{"compound": "P42/nmc-phase ZrO2 with 12.5% Y and 6.25% Si cation substitution, compensated by vacancies on 3.12% of the O sites", "system": "stress-free, one quasi-random Zr26Y4Si2O62 cell", "method": "HSE06", "remark": "the same calculation in r2SCAN+rVV10 missed its lab check; the tetragonal cell is distorted, and is tetragonal only on average", "direction-averaged clamped-strain static permittivity": 29.1, "smallest principal component of the clamped static dielectric tensor": 24.5, "middle principal static relative permittivity at fixed strain": 28.1, "highest principal component of the static clamped-strain permittivity": 34.8}
{"compound": "tetragonal (P42/nmc) Hf0.5Zr0.5O2 with Y on 6.25% of the cation sites and W on 3.12% of the cation sites", "system": "stress-free, one quasi-random Zr15Hf14Y2WO64 cell", "method": "HSE06", "remark": "the same calculation in r2SCAN+rVV10 missed its lab check", "direction-averaged clamped-strain static permittivity": 46.6, "smallest principal component of the clamped static dielectric tensor": 21.4, "middle principal static relative permittivity at fixed strain": 50.7, "highest principal component of the static clamped-strain permittivity": 67.7}
{"compound": "Hf0.75Zr0.25O2:Y (Pca2₁, 12.5% cation-site substitution, 3.12% of O sites vacant for charge balance)", "system": "stress-free, one quasi-random Hf21Zr7Y4O62 cell", "method": "HSE06", "direction-averaged clamped-strain static permittivity": 22.7, "static relative permittivity ε_r along the long axis a at constant strain": 19.4, "ε_b at fixed strain (static)": 22.8, "static dielectric constant along the polar c axis at fixed strain": 26.0}
{"compound": "P42/nmc tetragonal Hf0.5Zr0.5O2, K on 6.25% of cation sites, compensating O vacancies on 4.69% of O sites", "system": "stress-free, one quasi-random Hf15Zr15K2O61 cell", "method": "PBEsol", "remark": "the same calculation in r2SCAN+rVV10 missed its lab check; the tetragonal cell is distorted, and is tetragonal only on average", "direction-averaged clamped-strain static permittivity": 38.3, "smallest principal component of the clamped static dielectric tensor": 25.0, "middle principal static relative permittivity at fixed strain": 30.6, "highest principal component of the static clamped-strain permittivity": 59.4}
{"compound": "anatase TiO2 co-doped with 2 Zn and 4 Sb on Ti sites per 12 formula units", "system": "lowest arrangement found, stress-free, space group Cc, the ideal anatase cell's axes a ≤ b, single domain at 0 K and fixed strain", "method": "LDA", "remark": "the same calculation in r2SCAN+rVV10 missed its lab check", "avg. static dielectric constant κ": 21.2, "static relative permittivity along the a axis": 19.6, "static κ along the b axis": 28.9, "static dielectric constant along c": 15.1}
{"compound": "TiO2:Bi,F (rutile, 1 Bi_Ti + 1 F_O in 16 f.u.)", "system": "lowest arrangement found, stress-free, space group P1, the ideal rutile cell's axes a ≤ b, single domain at 0 K and fixed strain", "method": "PBEsol", "remark": "the same calculation in r2SCAN+rVV10 missed its lab check; the rutile cell can't hold a distortion that may lower it; a very soft mode makes the permittivity uncertain along one axis; functionals disagree on whether it's polar; the cell is polar, so this may be a frozen ferroelectric's response; undoped rutile TiO2 comes out much too soft", "avg. static dielectric constant κ": 237, "static relative permittivity along the a axis": 169, "static κ along the b axis": 155, "static dielectric constant along c": 388}
{"compound": "Hf0.5Zr0.5O2:C in the monoclinic P21/c phase, C on 1.56% of the anion sublattice, compensating V_O on 1.56% of sites", "system": "stress-free, one quasi-random Hf16Zr16CO62 cell", "method": "LDA", "direction-averaged clamped-strain static permittivity": 18.4, "smallest principal component of the clamped static dielectric tensor": 15.6, "middle principal static relative permittivity at fixed strain": 19.2, "highest principal component of the static clamped-strain permittivity": 20.5}
{"compound": "polar orthorhombic (Pca21) HfO2 with Sr on 3.12% of the cation sites and Nb on 6.25% of the cation sites", "system": "stress-free, one quasi-random Hf29Nb2SrO64 cell", "method": "PBEsol", "direction-averaged clamped-strain static permittivity": 23.8, "static relative permittivity ε_r along the long axis a at constant strain": 21.3, "ε_b at fixed strain (static)": 26.6, "static dielectric constant along the polar c axis at fixed strain": 23.4}